Simulation summary

formula  case  method  remark  quadrupole coupling C_Q of ⁷¹Ga [MHz]
a-InGaZnO$_{4}$ obtained at a quenching rate of 3 K ps⁻¹  Ga atom (bonded to 4 O at 1.83 to 1.89 Å), defect-free quenched configuration #2  LAK on r²SCAN geometries  such values missed their lab check; a learned potential made the glass  -6.1